compound; symmetry; theory; average DOS within approximately ±0.2 eV of the Fermi level [states/eV per atom]
SrIrCoB2; I-4m2; r²SCAN+rVV10; 0.203